wurtzite CoO(0001) with 5.7 bridging OH per nm² (a model of cobalt's native oxide), tricarbonyl(trimethylenemethane)ruthenium adsorbed on a full inhibitor layer of butanethiol (bound by BuSH + OH* → C4H9S* + H2O; 5.7 per nm²), 1.40 nm² cell
functional: optB88-vdW//r2SCAN+rVV10
remark: not checked against measurements; this method nearly closes the oxide's gap
ΔE_ads for the molecularly adsorbed state (negative = stable): -0.50 eV

bare Mo(110), reaction C6H13S* → C6H13* + S* at a full inhibitor layer of hexanethiol (bound by HexSH → C6H13S* + ½ H2; 5.9 per nm²), 1.54 nm² cell
functional: rev-vdW-DF2//r2SCAN+rVV10
remark: r2SCAN+rVV10 missed its lab check on layers' densities and losses; the products may lie far above their lowest places
reaction energy with products adsorbed: 0.11 eV

bare CoSi2(111), ending in a Si-Co-Si trilayer, reaction C4H9S* → C4H8 + SH* at a full inhibitor layer of butanethiol (bound by BuSH → C4H9S* + H*; 3.6 per nm²), 1.10 nm² cell
functional: transition-state theory on r2SCAN+rVV10
remark: this method missed its lab check on layers' densities and losses; a higher saddle may lie on the way; a structure isn't fully relaxed
log10 of the forward-reaction A-factor (in 1/s) at 250 °C: 13.6
log10 k_fwd (k_fwd in s⁻¹) at 250 °C: -1.4

(0001) face of ruthenium with atomic oxygen adsorbed in one of every four hcp hollows (2×2 periodicity), MoO2Cl2 adsorbed on a full inhibitor layer of (dimethylamino)trimethylsilane (bound by SiMe3(NMe2) → SiC3H9* + C2H6N*; 1.1 per nm²), less one molecule per cell,, 1.76 nm² cell
functional: transition-state theory on optB88-vdW//r2SCAN+rVV10
remark: not checked against measurements; with estimated vibrations
Arrhenius activation energy for molecular desorption (400 °C): 1.96 eV
log10 of the first-order rate constant for molecular desorption in s⁻¹ at 250 °C: -1.8
log10 of the first-order rate constant for molecular desorption in s⁻¹ at 400 °C: 2.5
log10 of the first-order rate constant for molecular desorption in s⁻¹ at 550 °C: 5.1

Cu(110) (clean surface), reaction Ru(tmm)(CO)3 → Ru(tmm)(CO)2* + CO* (Ru(tmm)(CO)3 = tricarbonyl(trimethylenemethane)ruthenium) at a full inhibitor layer of aniline (bound by aniline → C6H6N* + ½ H2; 3.7 per nm²), less one molecule per cell,, 1.08 nm² cell
functional: optB88-vdW//r2SCAN+rVV10
remark: not checked against measurements; the inhibitors move aside, over an unknown barrier
reaction energy to the adsorbed products, relative to the separated reactants: -0.30 eV

(0001)-oriented hexagonal La2O3 with a hydroxyl-terminated surface carrying 10.0 OH sites per nm², HfCl4 adsorbed on a full inhibitor layer of aniline (bound by aniline + OH* → C6H6N* + H2O; 3.3 per nm²), 1.20 nm² cell
functional: ωB97M-V//r2SCAN+rVV10
remark: not checked against measurements; the slab has a lower form; the surface has many forms, and lower ones may exist
ΔE_ads for the molecularly adsorbed state (negative = stable): -0.95 eV

amorphous HfO2 with 6.7×10¹⁴ OH/cm², GaCl3 adsorbed, 1.19 nm² cell
functional: transition-state theory on ωB97M-V//r2SCAN+rVV10
remark: not checked against measurements; includes a surface proton's move; one patch of a glass that a learned potential made
Arrhenius activation energy for molecular desorption (250 °C): 2.23 eV
log10 of the first-order rate constant for molecular desorption in s⁻¹ at 150 °C: -9.2
log10 of the first-order rate constant for molecular desorption in s⁻¹ at 250 °C: -4.1
log10 of the first-order rate constant for molecular desorption in s⁻¹ at 350 °C: -0.7
log10 of the first-order rate constant for molecular desorption in s⁻¹ at 450 °C: 1.8

pristine cubic TaN(100), distorted, (2,4-dimethylpentadienyl)(ethylcyclopentadienyl)ruthenium adsorbed, 1.54 nm² cell
functional: r2SCAN+rVV10
remark: crowded by its periodic images; its electronic state is in doubt; the adsorbed molecule has a nearly broken bond; the ideal slab's distortion is peculiar to this cell
closest C···Ta contact, C of the molecule to Ta of the surface: 2.22 Å
closest Ru···N contact, Ru of the molecule to N of the surface: 2.18 Å
maximum fractional increase in the molecule's Ru-C bond length upon adsorption: 146 %
net molecular charge in the adsorbed state (Bader partitioning): -1.71 e

bare TiN(100), reaction MoCl5 → MoCl4* + Cl* at a full inhibitor layer of CF3C2H4SH (bound by CF3C2H4SH → C3H4SF3* + ½ H2; 5.6 per nm²), less one molecule per cell,, 1.78 nm² cell, gas at 10 Pa
functional: transition-state theory on r2SCAN+rVV10
remark: not checked against measurements; a product has no bond to the surface, and might desorb; with estimated vibrations
log10 k_r (reverse reaction, k_r in s⁻¹) at 400 °C: 0.3

a-Si3N4 (F: 4.3 nm⁻², NH: 4.3 nm⁻²), reaction N-H* + Ru(PhEt)(Et-chd) → N-Ru(PhEt)(Et-chd·H)* (Ru(PhEt)(Et-chd) = (1-ethyl-1,4-cyclohexadiene)(ethylbenzene)ruthenium), 1.16 nm² cell, gas at 10 Pa
functional: transition-state theory on optB88-vdW//r2SCAN+rVV10
remark: r2SCAN+rVV10 missed its lab check on sticking probabilities; a lower path may exist; crowded by its periodic images; its edge-sharing tetrahedra may be unusually reactive; one patch of a glass that a learned potential made; the path runs on past a lower product; the product can fall back, so it assumes a further step that takes 1 s; the saddle may be that of another motion; the slab has a lower form; with estimated vibrations
log10 of the site-normalised net rate (s⁻¹) at 150 °C, parallel reactions not considered: -16.3
log10 of the site-normalised net rate (s⁻¹) at 250 °C, parallel reactions not considered: -16.2
log10 of the site-normalised net rate (s⁻¹) at 350 °C, parallel reactions not considered: -16.1
log10 of the site-normalised net rate (s⁻¹) at 450 °C, parallel reactions not considered: -16.1

OH/H-terminated Si(100)-(2×1) (one of each per dimer, all OH on the same side of the dimer row), tricarbonyl(trimethylenemethane)ruthenium adsorbed on a full inhibitor layer of (dimethylamino)trimethylsilane (bound by SiMe3(NMe2) + H* → SiC3H9* + C2H7N; 3.4 per nm²), 1.18 nm² cell
functional: r2SCAN+rVV10
remark: not checked against measurements
ΔE_ads for the molecularly adsorbed state (negative = stable): -0.40 eV

dried amorphous SiO2, with strained, exposed Si and 1.4 free OH per nm², bis(ethylcyclopentadienyl)ruthenium adsorbed on a full inhibitor layer of (dimethylamino)trimethylsilane (bound by SiMe3(NMe2) → SiC3H9* + C2H6N*; 0.7 per nm²), 1.45 nm² cell
functional: r2SCAN+rVV10
remark: not checked against measurements; one patch of a glass that a learned potential made; the slab has a lower form
ΔE_ads for the molecularly adsorbed state (negative = stable): -1.05 eV